A15 V3Au (space group Pm-3n), +0.75% biaxial strain in the (111) plane by optB88-vdW -> DOS within ~0.2 eV of E_F 1.785 states/eV per atom
CoRhF6 (space group R-3) by optPBE-vdW -> DOS within ~0.2 eV of E_F 0.703 states/eV per atom, spin polarization near the Fermi level -74.79 %, largest single-site spin moment (m_max) 2.866 μ_B
orthorhombic magnesium platinum boride (Mg₂Pt₄B) (space group Cmmm, No. 65), biaxial ε_∥ = -2%, (001) plane by DFT-HSE06 (remark: doubtful: differences from other cells or methods may come from unequal k-meshes, smearings or other settings) -> DOS within ~0.2 eV of E_F 0.219 states/eV per atom
tetragonal Nb-W compound Nb₅W (space group P4/mmm, No. 123) by MS2 -> DOS within ~0.2 eV of E_F 1.223 states/eV per atom
monoclinic Ta-Mo compound TaMo₄ (space group C2/m, No. 12) by DFT-r2SCAN -> DOS within ~0.2 eV of E_F 0.484 states/eV per atom
rutile vanadium dioxide (space group P4₂/mnm, No. 136), +4.5% shear deformation between [001] and [100] by r2SCAN+D3(BJ) -> DOS within ~0.2 eV of E_F 0.453 states/eV per atom, spin polarization near the Fermi level 100 %, largest single-site spin moment (m_max) 0.947 μ_B, strain energy per atom 8.174 meV/atom, shearing stress (τ) 5.964 GPa
Zr6WSb2 (space group P-62m) by OFR2 -> DOS within ~0.2 eV of E_F 0.774 states/eV per atom
Ca2MgHgAs4 (space group I-4m2) by DFT-HSE06 -> DOS within ~0.2 eV of E_F 0.082 states/eV per atom